{"compound": "H8NC3Cl", "space_group": "P21/c, no. 14", "system": "+2.4% strain along [010], no Poisson relaxation", "method": "DFT-r2SCAN", "lowest optical phonon at the zone centre (negative if imaginary) [cm⁻¹]": 34.80, "mean electronic relative permittivity": 2.410, "long-wavelength refractive index (mean over directions)": 1.553}
{"compound": "Ni6FeSb", "space_group": "P4/mmm, no. 123", "method": "PET-OMat-S (machine-learned potential)", "lowest optical phonon at the zone centre (negative if imaginary) [cm⁻¹]": 112.6}
{"compound": "GaAgZr", "space_group": "P63/mmc, no. 194", "method": "DFT-PBEsol", "lowest optical phonon at the zone centre (negative if imaginary) [cm⁻¹]": 39.73}
{"compound": "RuNbLiGe", "space_group": "F-43m, no. 216", "method": "DFT-PBEsol", "lowest optical phonon at the zone centre (negative if imaginary) [cm⁻¹]": 194.3, "mean electronic relative permittivity": 25.12, "long-wavelength refractive index (mean over directions)": 5.012, "birefringence (extraordinary less ordinary index)": 0.000}
{"compound": "Mo2TaSi2C5", "space_group": "P3m1, no. 156", "method": "PET-OMAD-S (machine-learned potential)", "lowest optical phonon at the zone centre (negative if imaginary) [cm⁻¹]": 46.90}
{"compound": "WZrCaO6", "space_group": "P312, no. 149", "method": "DFT-PBEsol", "remark": "doubtful: two programs disagree under PBEsol", "lowest optical phonon at the zone centre (negative if imaginary) [cm⁻¹]": 29.39}
{"compound": "AlZnSbSe", "space_group": "R3m, no. 160", "method": "PBEsol+U", "lowest optical phonon at the zone centre (negative if imaginary) [cm⁻¹]": 49.12}
{"compound": "alpha-Ta2C", "space_group": "P-3m1", "method": "DFT-r2SCAN", "lowest optical phonon at the zone centre (negative if imaginary) [cm⁻¹]": 123.8}
{"compound": "C2Cl4N3P", "space_group": "Cmcm, no. 63", "system": "P = 6 GPa", "method": "HSE06+D3(BJ)", "lowest optical phonon at the zone centre (negative if imaginary) [cm⁻¹]": 45.22}
{"compound": "CdSn3S2Se2", "space_group": "R-3m, no. 166", "method": "MACE-MPA-0 (machine-learned potential)", "lowest optical phonon at the zone centre (negative if imaginary) [cm⁻¹]": 43.79}
{"compound": "RbGeO", "space_group": "I4/mmm, no. 139", "method": "MACE-MPA-0 (machine-learned potential)", "remark": "doubtful: it relaxed to a cell whose proportions differ from the given one's by over 8%", "lowest optical phonon at the zone centre (negative if imaginary) [cm⁻¹]": -57.29}
{"compound": "Ni2PdSi2", "space_group": "I4/mmm, no. 139", "method": "SevenNet-0 (machine-learned potential)", "lowest optical phonon at the zone centre (negative if imaginary) [cm⁻¹]": 38.26}
{"compound": "BaCaSn2O6", "space_group": "R32", "method": "DFT-PBEsol", "lowest optical phonon at the zone centre (negative if imaginary) [cm⁻¹]": -118.8, "mean electronic relative permittivity": 4.637, "long-wavelength refractive index (mean over directions)": 2.153}
{"compound": "Au3TeO3F3", "space_group": "R3, no. 146", "method": "DFT-HSE06", "lowest optical phonon at the zone centre (negative if imaginary) [cm⁻¹]": -148.1}
{"compound": "CuGaS2", "space_group": "R-3m, no. 166", "method": "MACE-MPA-0+D3(BJ) (machine-learned potential)", "lowest optical phonon at the zone centre (negative if imaginary) [cm⁻¹]": 75.92}
{"compound": "ordered TiTe0.5Se0.5", "space_group": "P-6m2, no. 187", "method": "SevenNet-l3i5 (machine-learned potential)", "lowest optical phonon at the zone centre (negative if imaginary) [cm⁻¹]": 122.7}
{"compound": "Ag2Sb2MnTe6", "space_group": "C2/m, no. 12", "method": "MACE-MPA-0 (machine-learned potential)", "lowest optical phonon at the zone centre (negative if imaginary) [cm⁻¹]": 36.23}
{"compound": "C8H10ClN3O", "space_group": "P-1, no. 2", "system": "P = 1 GPa", "method": "PET-OMAD-S+D3(BJ) (machine-learned potential)", "remark": "doubtful: it relaxed to a cell whose proportions differ from the given one's by over 8%", "lowest optical phonon at the zone centre (negative if imaginary) [cm⁻¹]": 52.29}
{"compound": "CdLi2SiS2Se2", "space_group": "Fmm2, no. 42", "method": "DFT-PBEsol", "lowest optical phonon at the zone centre (negative if imaginary) [cm⁻¹]": 56.88, "mean electronic relative permittivity": 5.394, "long-wavelength refractive index (mean over directions)": 2.322}
{"compound": "Co3Pt2Cu2", "space_group": "C2/m", "method": "EAM (force field)", "lowest optical phonon at the zone centre (negative if imaginary) [cm⁻¹]": 62.11}
{"compound": "CoNi3Ag2", "space_group": "P3m1", "method": "MACE-MPA-0 (machine-learned potential)", "lowest optical phonon at the zone centre (negative if imaginary) [cm⁻¹]": 42.27}
{"compound": "Mo5Ti3", "space_group": "Cmmm, no. 65", "method": "MACE-MPA-0 (machine-learned potential)", "lowest optical phonon at the zone centre (negative if imaginary) [cm⁻¹]": 150.2}
{"compound": "lithium nickel dioxide", "space_group": "C2/c, no. 15", "method": "CHGNet 0.3.0 (machine-learned potential)", "lowest optical phonon at the zone centre (negative if imaginary) [cm⁻¹]": -109.2}
{"compound": "AlIn3NSb3", "space_group": "P3m1, no. 156", "method": "DFT-PBEsol", "lowest optical phonon at the zone centre (negative if imaginary) [cm⁻¹]": 23.37}
{"compound": "CdHg3S3Te", "space_group": "R3m", "method": "N12", "lowest optical phonon at the zone centre (negative if imaginary) [cm⁻¹]": 24.04}
{"compound": "elemental tin", "space_group": "C2/m, no. 12", "method": "DFT-PBEsol", "lowest optical phonon at the zone centre (negative if imaginary) [cm⁻¹]": 19.92}
{"compound": "Os2ScGe2", "space_group": "I4/mmm, no. 139", "method": "DFT-PBEsol", "lowest optical phonon at the zone centre (negative if imaginary) [cm⁻¹]": 74.95}
{"compound": "C8H20AsLiO4", "space_group": "C2/c, no. 15", "method": "SevenNet-l3i5+D3(BJ) (machine-learned potential)", "lowest optical phonon at the zone centre (negative if imaginary) [cm⁻¹]": 13.22}
{"compound": "Co2Zr2Hf3", "space_group": "C2/m, no. 12", "method": "SevenNet-0 (machine-learned potential)", "lowest optical phonon at the zone centre (negative if imaginary) [cm⁻¹]": 50.63}
{"compound": "Pd2TeSe6", "space_group": "P-31m, no. 162", "method": "DFT-r2SCAN", "lowest optical phonon at the zone centre (negative if imaginary) [cm⁻¹]": 54.44}
{"compound": "ZnRhCl6", "space_group": "R-3", "method": "SevenNet-l3i5 (machine-learned potential)", "lowest optical phonon at the zone centre (negative if imaginary) [cm⁻¹]": 48.90}
{"compound": "ordered Ta0.5Nb0.5C", "space_group": "P-6m2, no. 187", "system": "P = 10 GPa", "method": "optB88-vdW", "lowest optical phonon at the zone centre (negative if imaginary) [cm⁻¹]": 161.6}